Within rVV10, Nb2PtS4Se2 in C2/m, no. 12 is found to have an energy of formation of -0.9 eV per atom. Cu2FeGaSe4 in I-42m, no. 121 was studied in PBEsol, where its energy of formation equals -0.3 eV per atom. Ga2Na2SeTe3 in Fmm2, no. 42 was studied in LDA (remark: doubtful: it includes the strain energy of another functional's geometry), where its energy of formation equals -0.6 eV per atom. FK2N2 in C2/m, no. 12 was studied in AM05, where its energy of formation equals -1.4 eV per atom. InLi2Pr in Fm-3m, no. 225 was studied in SevenNet-l3i5 (machine-learned potential), where its energy of formation equals -0.3 eV per atom. Within HSE06, CrHf2MnZr2 in Cmcm, no. 63 (remark: doubtful: it relaxed to a cell whose proportions differ from the given one's by over 8%) is found to have an energy of formation of 0.6 eV per atom. Within MACE-MPA-0 (machine-learned potential), Rb2PdNiH6 in P-3m1 is found to have an energy of formation of -0.3 eV per atom. Ag5Mg4Zr in P4/mmm, no. 123 was studied in LDA, where its energy of formation equals -0.2 eV per atom.